At the DFT (r2SCAN) level, BaGaAsO (P63mc) shows a square root of the c-axis mean-square displacement (MSD) of Ba at 298 K of 0.107 Å, a u_rms of Ba perpendicular to c at 298 K of 0.094 Å, a square root of the c-axis mean-square displacement (MSD) of Ga at 298 K of 0.089 Å, a u_rms of Ga perpendicular to c at 298 K of 0.097 Å, a square root of the c-axis mean-square displacement (MSD) of As at 298 K of 0.092 Å and a u_rms of As perpendicular to c at 298 K of 0.090 Å.
According to DFT (r2SCAN), corundum-type Mg4Ta2O9 (P-3c1, trigonal) (at a temperature of 300 K) has a cubic anharmonic force as a percentage of the harmonic force at classical thermal displacements of 15, a 4ph percentage of the scattering rate of heat-carrying modes of 3 and a 100 × κC/(κP + κC) of 7.